First-principles data

At the Quantum ESPRESSO (PBE, equivalent core) level, the dimer with oxygen bridging H2N–Si(O) and Si(NH)–OH shows a shift of the nitrogen 1s core level of 0.45 eV and a Si 2p chemical shift for the right-hand atom of 1.91 eV.
According to HSE (33% exact exchange) defect energies in mass action, SnSe, doped with 10^19.9 cm⁻³ Na, grown at 660 °C with anion share 1 has a base-10 logarithm of the hole concentration per cm³ of 19.94, a log10 of the compensating charge concentration in cm⁻³ of 16.73, a log₁₀(solubility/cm⁻³) of 20.03 and a thermodynamic supersaturation of -0.0481 eV.
According to r2SCAN, the (001) surface of SmNiGe in P4/nmm (no spin) has a surface formation energy of 0.64 J m-2.
At the r2SCAN+D4 level, a (001) slab of CuKrI in #129 shows a surface formation energy of 0.05 J m-2.